Calculated properties

Q: What does HSE give for tetragonal RuCu4Al5 [P4/m]?
A: The formation energy is -0.40 eV/atom.